NiSi(111) (Pnma)/SrIn<sub>2</sub>O<sub>4</sub>(100) (Pnma), fit 2 was studied in r2SCAN+rVV10 (remark: this method failed a lab check: work of separation), where its work of separation equals 2.82 J/m².

ZrB<sub>12</sub>(100) (Fm-3m)/AlP(110) (F-43m) was studied in r2SCAN+rVV10 (remark: this method failed a lab check: work of separation), where its work of separation equals 1.54 J/m².

Within r2SCAN+rVV10, MoP<sub>2</sub>(021) (Cmc2<sub>1</sub>)/Cr<sub>5</sub>B<sub>3</sub>(101) (I4/mcm), fit 4 is found to have a work of separation of 3.81 J/m², a shortest distance across of 2.10 Å and a contact potential of 0.263 eV.

Li(111) (Im-3m)/WN(0001) (P-6m2) was studied in r2SCAN+rVV10, where its work of separation equals 4.74 J/m², its shortest distance across equals 1.96 Å and its contact potential equals -4.23 eV.